Crystal  Case  Method  Nearest-neighbour distance dNN of Se (neighbour: O), charge +6 [Å]  Δr(Se) from the lattice site, q = +6 [Å]  Nearest-neighbour distance dNN of Se (neighbour: O), charge +5 [Å]  Δr(Se) from the lattice site, q = +5 [Å]  Nearest-neighbour distance dNN of Se (neighbour: O), charge +4 [Å]  Δr(Se) from the lattice site, q = +4 [Å]
zircon-type ZrSiO4  Se_O center  DFT (r2SCAN)  1.64  1.47  1.66  1.25  1.71  1.10